Calculated properties

Sr<sub>2</sub>O(CN<sub>2</sub>) in R-3m, rhombohedral, element: C, hole: whole by r2SCAN, with a whole hole => first inflection point of the C K-edge with a full core hole 287.5 eV, position of the lowest-energy peak in the carbon K-edge X-ray absorption spectrum calculated with a full 1s core hole 287.9 eV, X-ray absorption cross section at the first maximum of the carbon K edge in the full-core-hole approximation 12.593 Mb, C K-edge XANES main peak position with a full core hole 287.9 eV